DFT results

- amorphous HfO2 surface bearing 6.7 OH groups per nm², reaction O-H* + HfCl4 → O-HfCl3* + HCl at a full inhibitor layer of isopropanol (bound by iPrOH + OH* → C3H7O* + H2O; 5.0 per nm²), in-plane cell area 1.19 nm²: optB88-vdW//r2SCAN+rVV10 (remark: not checked against measurements; from a constrained structure, not a true saddle; one patch of a glass that a learned potential made) transition-state energy (relative to the separated reactants) 1.81 eV, activation barrier (from the adsorbed state) 2.42 eV, shift of the transition-state energy by the inhibitor (inhibited less uninhibited surface, each at its best site) 3.30 eV
- clean TiN(100), reaction Mo(cht)(CO)3 → C10H7MoO3* + H* (by C-H scission, on the surface's metal atoms; Mo(cht)(CO)3 = tricarbonyl(cycloheptatriene)molybdenum) at a full inhibitor layer of 3-hexyne (bound by hexyne → C6H9* + ½ H2; 2.8 per nm²), less one molecule per cell,, in-plane cell area 1.78 nm²: r2SCAN+rVV10 (remark: not checked against measurements; from a constrained structure, not a true saddle; other bonds change too) transition-state energy (relative to the separated reactants) 0.26 eV, shift of the transition-state energy by the inhibitor (inhibited less uninhibited surface, each at its best site) 0.97 eV
- clean copper (111) surface, reaction [C6H6N]* + NiCp2 → C5H5* + [C6H6N]Ni(C5H5) (NiCp2 = bis(cyclopentadienyl)nickel) at a full inhibitor layer of aniline (bound by aniline → C6H6N* + ½ H2; 5.4 per nm²), in-plane cell area 1.48 nm²: optB88-vdW//r2SCAN+rVV10 (remark: not checked against measurements; a surface atom is drawn up, over an unknown barrier; from a constrained structure, not a true saddle) transition-state energy (relative to the separated reactants) 2.12 eV, activation barrier (from the adsorbed state) 2.66 eV
- clean tungsten (110) surface, reaction [C4H9S]* + Mo(MeCp)(CO)2(NO) → MeCp* + [C4H9S]Mo(CO)2(NO) (Mo(MeCp)(CO)2(NO) = dicarbonyl(methylcyclopentadienyl)(nitrosyl)molybdenum) at a full inhibitor layer of butanethiol (bound by BuSH → C4H9S* + ½ H2; 6.1 per nm²), less one molecule per cell,, in-plane cell area 1.48 nm²: r2SCAN+rVV10 (remark: not checked against measurements; from a constrained structure, not a true saddle; the reference layer relaxed to a lower form) transition-state energy (relative to the separated reactants) 2.35 eV, activation barrier (from the adsorbed state) 3.00 eV
- amorphous SiO2 surface bearing 4.1 OH groups per nm², reaction O-[C5H10F3Si]* + HfCl4 → O-HfCl3* + [C5H10F3Si]Cl at a full inhibitor layer of (dimethylamino)dimethyl(3,3,3-trifluoropropyl)silane (bound by SiMe2(C2H4CF3)(NMe2) + H* → SiC5H10F3* + C2H7N; 2.1 per nm²), in-plane cell area 1.45 nm²: ωB97M-V//r2SCAN+rVV10 (remark: not checked against measurements; one patch of a glass that a learned potential made; the slab has a lower form) transition-state energy (relative to the separated reactants) 1.07 eV, activation barrier (from the adsorbed state) 1.89 eV, reaction energy (from the separated reactants to the adsorbed products) -0.29 eV, reaction energy (from the separated reactants to the separated products) 0.42 eV
- β-Si3N4(0001) with 6.0 OH/nm² and 6.0 NH/nm², reaction O-H* + MoCl5 → O-MoCl4* + HCl at a full inhibitor layer of bis(dimethylamino)dimethylsilane (bound by SiMe2(NMe2)2 + H* → SiC4H12N* + C2H7N; 2.0 per nm²), in-plane cell area 1.50 nm²: r2SCAN+rVV10 (remark: not checked against measurements; the slab has a lower form) transition-state energy (relative to the separated reactants) 1.66 eV, activation barrier (from the adsorbed state) 2.32 eV, shift of the transition-state energy by the inhibitor (inhibited less uninhibited surface, each at its best site) 1.62 eV, reaction energy (from the separated reactants to the separated products) 1.20 eV
- amorphous WO3 with 4.1 OH/nm² (model of the native oxide on W), reaction O-H* + MoCl5 → O-MoCl4* + HCl at a full inhibitor layer of trimethoxy(propyl)silane (bound by Si(nPr)(OMe)3 + H* → SiC5H13O2* + CH4O; 2.0 per nm²), less one molecule per cell,, in-plane cell area 1.46 nm²: HSE06-D3(BJ)//r2SCAN+rVV10 (remark: not checked against measurements; from a constrained structure, not a true saddle; its electronic state is in doubt; one patch of a glass that a learned potential made) transition-state energy (relative to the separated reactants) -0.08 eV, activation barrier (from the adsorbed state) 0.99 eV, shift of the transition-state energy by the inhibitor (inhibited less uninhibited surface, each at its best site) 0.17 eV
- bare Ru(0001), reaction Ru(EtCp)2 → C14H17Ru* + H* (by C-H scission; Ru(EtCp)2 = bis(ethylcyclopentadienyl)ruthenium) at a full inhibitor layer of 1-hexene (bound by BuCHCH2 → C6H11* + ½ H2; 4.4 per nm²), 1.57 nm² cell: rev-vdW-DF2//r2SCAN+rVV10 (remark: not checked against measurements) transition-state energy (relative to the separated reactants) 1.66 eV, activation barrier (from the adsorbed state) 2.36 eV, shift of the transition-state energy by the inhibitor (inhibited less uninhibited surface, each at its best site) 3.50 eV, reaction energy (from the separated reactants to the adsorbed products) 1.00 eV